When C14H4Br10 (No. 2) (pressure: 1 GPa) is calculated with DD-RSH-CAM, the computed smallest direct gap is 4.880 eV.

When F6MgSn (No. 225) is calculated with DFT (LDA), the computed smallest direct gap is 4.831 eV.